{"formula": "tetragonal Cu2InGaSe4", "sg": "I-4", "xc": "GAM", "lowest zone-center optical phonon frequency (negative if imaginary) [cm⁻¹]": 59.53}
{"formula": "hexagonal Ta4AuC2As", "sg": "P-6m2", "xc": "PET-OMat-S (machine-learned potential)", "lowest zone-center optical phonon frequency (negative if imaginary) [cm⁻¹]": 61.83}